DFT results

Within r2SCAN, a Pt_Au center in tetragonal AuCu2In (I-4m2, tetragonal) (1 of 9 replaced) is found to have a DOS within ~0.4 eV of E_F of 0.294 states/eV per atom. Within r2SCAN+SOC, tetragonal MgPt5Pd2 (100) (I4/mmm, tetragonal) (slab thickness = 5.8 Å) is found to have a workfunction of 5.08 eV. monoclinic Cd2Hg2ZnSe4S (Cm, monoclinic) was studied in Stillinger-Weber (force field), where its polycrystalline shear wave velocity equals 2.019 km s⁻¹ and its Θ_D (elastic) equals 226.2 K. Within LDA, tetragonal Rh4Pt (100) (I4/m, tetragonal) (slab thickness = 9.0 Å) is found to have a workfunction of 5.21 eV. Within PBEsol, orthorhombic Ag8Au2Sn2BiSb3 (Fmm2, orthorhombic) is found to have a heat of formation of 0.05 eV/atom. Within r2SCAN+SOC, hexagonal Zr4C2TeSe (P-6m2, hexagonal) is found to have a DOS within ~0.4 eV of E_F of 0.240 states/eV per atom. A Ti_V center in L12 VRh3 (1 of 8 replaced) was studied in PBEsol, where its DOS within ~0.4 eV of E_F equals 0.717 states/eV per atom. Within r2SCAN, a Nb_Sc center (next to 8 Sc and 4 Zr) in tetragonal MgSc4Zr (P4/mmm, tetragonal) (1 of 16 replaced) is found to have an a-axis length of 3.237 angstrom, a cell length c of 13.55 angstrom, an average nearest-neighbor distance at the 12-coordinate dopant site of 3.171 angstrom and a relative change in volume per atom of -1.742 %. Within SG4, monoclinic Nb2W2Mo3 (001) (C2/m, monoclinic) (slab thickness = 14.1 Å) is found to have a workfunction of 3.74 eV. Within r2SCAN, a Cu_Nb× center (next to 10 Co, 2 Cu, 3 Nb and 1 Ta) in monoclinic TaNb3Co6Cu2 (Cm, monoclinic) (36 atoms/cell) is found to have a DOS within ~0.4 eV of E_F of 1.144 states/eV per atom. Within vdW-DF-cx, a 2D form of trigonal PbClI (P3m1, trigonal) (2-layer slab) is found to have a cleaving energy of 0.27 J/m^2. Within r2SCAN+SOC, a V_Rh× center in rhombohedral BaRhPt2Ga4 (R-3m, rhombohedral) (relative to the pure elements, supercell of 32 atoms) (remark: doubtful: it includes the strain energy of another functional's geometry) is found to have a formation energy of 0.63 eV.